1. reaction MoH2(EtCp)2* → MoH2(cyclo[C(CHCH3)CHCHCHCH])(EtCp)* + H* on Mo(110) precovered with 9.1 H per nm², supercell area of 1.75 nm²: harmonic transition-state theory on optB88-vdW//rev-vdW-DF2 (remark: the same calculation in rev-vdW-DF2 missed its lab check on clean surfaces' barriers; may be too fast, as any rise to the separated fragments isn't counted) log10 γ (reaction probability per gas-phase collision with the surface, no blocking by the layer, 300 °C) 0.0
2. the reaction Rh(acac)(cod)* → Rh(cyclo[CH2CH2CHCHCH2CHCHCH])(acac)* + H* on Rh(211) precovered with 11.2 H per nm², 1.78 nm² cell, acac: acetylacetonate, cod: 1,5-cyclooctadiene: harmonic transition-state theory on r²SCAN+rVV10//rev-vdW-DF2 (remark: the same calculation in rev-vdW-DF2 missed its lab check on clean surfaces' barriers; any barrier to entering the layer is left out; the slab's lower magnetic state isn't used; may be too fast, as any rise to the separated fragments isn't counted) log10 γ (reaction probability per gas-phase collision with the surface, no blocking by the layer, 300 °C) 0.0
3. surface reaction HCOOH* → HCOO* + H* over Ru(0001) at a Me-amd coverage of 3.1 per nm², 1.59 nm² cell, Me-amd: N,N'-dimethylacetamidinate: harmonic transition-state theory on optB88-vdW//rev-vdW-DF2 (remark: the same calculation in rev-vdW-DF2 missed its lab check on clean surfaces' barriers; any barrier to entering the layer is left out) log10 γ (reaction probability per gas-phase collision with the surface, no blocking by the layer, 300 °C) -0.1
4. dissociation of adsorbed (CH₃)₂NNH₂ into CH₃N(CH₂)NH₂* and H* on Ir(111) bearing 1.9 hexafluoroacetylacetonate per nm², 1.61 nm² cell, hfac: hexafluoroacetylacetonate: harmonic transition-state theory on optB88-vdW//rev-vdW-DF2 (remark: the same calculation in rev-vdW-DF2 missed its lab check on clean surfaces' barriers; any barrier to entering the layer is left out; may be too fast, as any rise to the separated fragments isn't counted) log10 γ (reaction probability per gas-phase collision with the surface, no blocking by the layer, 300 °C) 0.0